Simulation summary

OFR2 gives Ga2RuZr6 [P-62m] a formation energy of -0.45 eV per atom. r2SCAN+D4 gives As4SO7 [P-1] a calculated band gap of 3.31 eV. DFT (PBEsol) gives UTlF6 [R-3] an elastic constant C44 of 4.04 GPa, a largest spin moment on one atom of 0.838 μB and a Poisson's ratio (Hill average) of 0.287. r2SCAN meta-GGA gives Cd2MgCaBa2Sb2As2 [Cm] a hole mass (harmonic mean over directions) of 0.222 m_e. BLYP gives ordered Mg0.25Cd0.75Se0.25S0.25Te0.5 [Cm] (remark: doubtful: it includes the strain energy of another functional's geometry) a formation energy of -0.77 eV per atom. DFT-LDA predicts that PtCoTi2Si2 [R3m] has a density of states within about 0.2 eV of the Fermi level of 0.655 states/eV per atom. SevenNet-l3i5 (machine-learned potential) gives zinc-blende beryllium sulfide [F-43m] (+1% biaxial strain in the (001) plane) an energy relative to the unstrained cell of 1.207 meV/atom and a mean in-plane stress, positive in tension of 1.324 GPa. PET-OMat-S (machine-learned potential) predicts that Al4Ru2TaTi [P4mm] has a volume of 15.9 Å³ per atom. r2SCAN meta-GGA predicts that ordered Ba0.5Sr0.5SeO4 [P-3m1] (on the lattice of BaSrS2O8) has a shear modulus (Hill average) of 18.14 GPa, a Young's modulus (Hill average) of 50.52 GPa, an elastic constant C11 of 109.0 GPa, an elastic constant C12 of 69.28 GPa and an elastic constant C13 of 58.81 GPa. PET-MAD-S 1.6 (machine-learned potential) gives In4Ga3P5Bi2 [R3m] a formation energy of -0.05 eV per atom. HSE06 hybrid DFT gives B2SbAs [Cm] (+3% uniaxial strain along [100], other dimensions held) a mean distance to the nearest neighbour of 2.134 Å, a shortest distance from As to its first shell of neighbours of 2.043 Å and a longest distance from As to its first shell of neighbours of 2.219 Å. PET-MAD-S 1.6 (machine-learned potential) predicts that TiNb3CN3 [R3m] (-4.5% biaxial strain in the (10-10) plane, other dimensions held) has an energy relative to the unstrained cell of 87.54 meV/atom and a mean in-plane stress, positive in tension of -32.90 GPa. r2SCAN meta-GGA gives ilmenite-type VCuO3 [R-3] (+4.5% uniaxial strain along [0001]) a volume of 10.1 Å³ per atom. r2SCAN+D3(BJ) gives Pt4NbSe8Te2 [P3m1] (+0.8% biaxial strain in the (0001) plane) a density of states within about 0.4 eV of the Fermi level of 0.321 states/eV per atom, an energy relative to the unstrained cell of 1.362 meV/atom and a mean in-plane stress, positive in tension of 1.159 GPa. DFT-LDA predicts that Pb3S2Se [P63/mmc] has a hole mass (harmonic mean over directions) of 0.258 m_e. r2SCAN+D3(BJ) predicts that tellurium trioxide [P-421c] (at 2 GPa) has a hole mass (harmonic mean over directions) of 2.904 m_e.